Computed values

Formula; Symmetry; Method; Remark; Density of states N(E) averaged over approximately EF ± 0.2 eV [states/eV per atom]; Spin polarization near EF [%]; Maximum spin magnetic moment on a single atom [μB]
Sc2Ni2N3Cl3; P-6m2; GGA-PBE; doubtful; 0.323; 0.54; 1.058